{"compound": "2D SnSe (monolayer, SnS prototype)", "system": "at -2% strain along the armchair axis with the other axis held, in a form with the polar displacement turned along the zigzag axis, on the polar form's lattice", "method": "r²SCAN", "remark": "not checked against measurements", "energy relative to the polar form [meV per 4-atom cell]": 90.78}
{"compound": "single-layer SnS with the SnS structure", "system": "in a form with no polar shift, on the polar form's lattice", "method": "LDA", "remark": "not checked against measurements", "energy relative to the polar form [meV per 4-atom cell]": 0.85}
{"compound": "2D GeS (monolayer, SnS prototype)", "system": "at +2% biaxial strain, in a form with the polar displacement turned along the zigzag axis, on the polar form's lattice", "method": "r²SCAN", "remark": "not checked against measurements", "energy relative to the polar form [meV per 4-atom cell]": 1024.22}
{"compound": "2D GeSe (monolayer, SnS prototype)", "system": "in a form with the polar displacement turned along the zigzag axis, on the polar form's lattice", "method": "r²SCAN", "remark": "not checked against measurements; the gap closes away from the polar form, so it's sensitive to the k-mesh", "energy relative to the polar form [meV per 4-atom cell]": 710.75}
{"compound": "an SnS-type monolayer of SnTe", "system": "at +4% strain along the zigzag axis with the other axis held, in a form with no polar shift, on the polar form's lattice", "method": "r²SCAN+rVV10", "remark": "not checked against measurements", "energy relative to the polar form [meV per 4-atom cell]": 27.10}